DFT results

Calculations on trigonal ZnGeN2 (P3m1) with GGA-PBEsol yield an elastic constant C44 of 66.39 GPa, a Poisson's ratio (Hill average) of 0.287, a longitudinal speed of sound in a polycrystal of 6.691 km/s, a transverse speed of sound in a polycrystal of 3.660 km/s and an elastic Debye temperature of 538.0 K. With LDA, we obtain for Mg4HfSiO8 (F-43m) an elastic constant C44 of 84.10 GPa, a Poisson's ratio (Hill average) of 0.299, a longitudinal speed of sound in a polycrystal of 7.359 km/s, a transverse speed of sound in a polycrystal of 3.943 km/s and an elastic Debye temperature of 603.8 K.